Task: estimate the HSE06 ΔSCF on r2SCAN+rVV10 geometries result for a surface Ge atom (bonded to 3 Ge, and to Cl of the adsorbate; 0.5 Å below the adsorbate-free surface's top heavy atom) beside the adsorbed product of the step AlCl3 → AlCl2* + Cl* on pristine p(2×2)-reconstructed Ge(100) with buckled dimers (at a coverage of 0.78/nm²) (remark: its lab check passed, but had no case like this; a 3p hole stands in for the 3d one; the product may have lower forms).
Answer: BE(Ge 3d5/2) relative to E_vac of the surface prior to adsorption (single-line experimental calibration) 34.38 eV and ΔEB(Ge 3d5/2) relative to the substrate line 0.56 eV